Calculated properties

Compound; Symmetry; Functional; Remark; Result; experiment
cubic strontium titanium trioxide; Pm-3m; OFR2; -; calculated band gap 1.96 eV; band gap = 3.1 eV (cubic perovskite)
GaAuNb; P6_3/mmc; PBEsol; without LO-TO splitting; ω_max(Γ) 226 cm-1; -